MoCl5 adsorbed on hydroxylated monoclinic HfO2(-111), with 2.3 terminal OH and 2.3 bridging OH per nm², coverage 0.76 per nm², intact / ωB97M-V//r2SCAN+rVV10 (remark: not checked against measurements; partly dissociated, with a bond stretched by over 18%; a bond of the surface opens) / adsorption energy (negative if bound) -3.41 eV